Simulation summary

* bare Ru(0001) surface versus an amorphous Si3N4 surface with 4.3 NH2 per nm² and 4.3 NH per nm², initial uptake of bis(ethylcyclopentadienyl)ruthenium after the inhibitor diethyl disulfide (100 Pa; a layer with a one-molecule gap in each cell wherever it stays), precursor pressure of 10 Pa: transition-state theory on r2SCAN+rVV10 (no better than guessing on published processes) (remark: this method missed its lab check on sticking probabilities; first steps on ideal surfaces, not a film's selectivity; one patch of a glass that a learned potential made; the slab has a lower form; this approach missed its lab check on selectivity; uptake on Ru(0001) is rough; uptake on Si3N4 is rough) log10 of the Ru(0001)/Si3N4 uptake rate ratio at 150 °C 24.2, log10 of the Ru(0001)/Si3N4 uptake rate ratio at 250 °C 20.6, log10 of the Ru(0001)/Si3N4 uptake rate ratio at 350 °C 18.1